Calculated properties

Th4Pt3Au in Imm2 | r²SCAN | colour CIELAB (L*): 79 | colour CIELAB (a*): -3 | colour CIELAB (b*): 14 | colour CIELAB (C*): 14
Ti2NbGa intermetallic in P4/mmm | r²SCAN | colour CIELAB (L*): 79 | colour CIELAB (a*): -2 | colour CIELAB (b*): 0.00 | colour CIELAB (C*): 2